First-principles data

Q: What does r2SCAN meta-GGA give for neutral Va_Cu in tetragonal Pt2CuGa in I4/mmm, No. 139 (calculated in a cell of 32 atoms)?
A: The average outward movement of the atoms coordinating the defect site is -0.029 angstrom and the greatest distance moved by any host atom is 0.062 angstrom.

Q: What does r2SCAN meta-GGA give for neutral Va_Nb in hexagonal Ta3NbC2N2 in P-6m2, No. 187 (calculated in a cell of 32 atoms)?
A: The average outward movement of the atoms coordinating the defect site is 0.128 angstrom and the greatest distance moved by any host atom is 0.150 angstrom.

Task: estimate the r2SCAN meta-GGA result for neutral Va_Mg (site 4 of 4) in tetragonal Mg3Y2 in P4/mmm, No. 123 (calculated in a cell of 40 atoms).
Answer: average outward movement of the atoms coordinating the defect site -0.076 angstrom and greatest distance moved by any host atom 0.090 angstrom

Q: What does r2SCAN meta-GGA give for neutral Au_Pd in tetragonal Pd2AuSn in P4/mmm, No. 123 (calculated in a cell of 32 atoms)?
A: The average outward movement of the atoms coordinating the defect site is 0.020 angstrom and the greatest distance moved by any host atom is 0.079 angstrom.

Task: estimate the r2SCAN meta-GGA result for neutral Va_Nb (site 1 of 2) in hexagonal Nb3MoN4 in P-6m2, No. 187 (calculated in a cell of 32 atoms).
Answer: average outward movement of the atoms coordinating the defect site 0.044 angstrom and greatest distance moved by any host atom 0.079 angstrom

Q: What does r²SCAN+D3(BJ) give for neutral Va_Ti in triclinic TiN3Cl3 in P-1, No. 2 (calculated in a cell of 28 atoms)?
A: The average outward movement of the atoms coordinating the defect site is 0.018 angstrom and the greatest distance moved by any host atom is 1.997 angstrom.

Q: What does DFT (PBEsol) give for neutral Va_Ge (site 1 of 3) in monoclinic SnGe in P21, No. 4 (calculated in a cell of 24 atoms)?
A: The average outward movement of the atoms coordinating the defect site is -0.162 angstrom and the greatest distance moved by any host atom is 0.949 angstrom.

Q: What does r2SCAN meta-GGA give for neutral Va_Pd (next to 10 Pd and 2 Pt) in tetragonal PtPd8 in I4/mmm, No. 139 (calculated in a cell of 27 atoms)?
A: The average outward movement of the atoms coordinating the defect site is -0.047 angstrom and the greatest distance moved by any host atom is 0.071 angstrom.

Q: What does DFT (PBEsol) give for a neutral As-on-Ga antisite (next to 1 As and 3 P) in In5Ga2P6As in R3m (42-atom cell)?
A: The average outward movement of the atoms coordinating the defect site is 0.119 angstrom and the greatest distance moved by any host atom is 0.178 angstrom.

Task: estimate the r2SCAN meta-GGA result for neutral Va_Al (site 6 of 8) in triclinic IrRh2Al8 in P1, No. 1 (calculated in a cell of 33 atoms).
Answer: average outward movement of the atoms coordinating the defect site -0.115 angstrom and greatest distance moved by any host atom 0.586 angstrom

Task: estimate the r2SCAN meta-GGA result for neutral Va_Cr in trigonal Ta2CrC3 in P-3m1, No. 164 (calculated in a cell of 48 atoms).
Answer: average outward movement of the atoms coordinating the defect site 0.048 angstrom and greatest distance moved by any host atom 0.093 angstrom

Q: What does r²SCAN+D3(BJ) give for neutral Va_Te (site 1 of 9) in trigonal BiSb5Te9 in P3m1, No. 156 (calculated in a cell of 45 atoms)?
A: The average outward movement of the atoms coordinating the defect site is -0.143 angstrom and the greatest distance moved by any host atom is 0.188 angstrom.

Task: estimate the r2SCAN meta-GGA result for neutral Va_Cu (site 4 of 4) in tetragonal Cu9ZnGa2 in P4/mmm, No. 123 (calculated in a cell of 48 atoms).
Answer: average outward movement of the atoms coordinating the defect site -0.028 angstrom and greatest distance moved by any host atom 0.067 angstrom

Q: What does r²SCAN+rVV10 give for a neutral H vacancy (site 2 of 3) in CoCNO2H5Cl2 in C2/c (48-atom cell)?
A: The average outward movement of the atoms coordinating the defect site is -0.037 angstrom and the greatest distance moved by any host atom is 0.252 angstrom.

Task: estimate the DFT (PBEsol) result for neutral In_Sb (next to 6 In and 2 Sb) in orthorhombic In6AsSb5 in Amm2, No. 38 (calculated in a cell of 24 atoms).
Answer: average outward movement of the atoms coordinating the defect site -0.014 angstrom and greatest distance moved by any host atom 0.259 angstrom

Q: What does HSE06 hybrid DFT give for neutral Va_Ga (site 2 of 2) in orthorhombic In2Ga3N5 in Imm2, No. 44 (calculated in a cell of 30 atoms)?
A: The average outward movement of the atoms coordinating the defect site is 0.272 angstrom and the greatest distance moved by any host atom is 0.352 angstrom.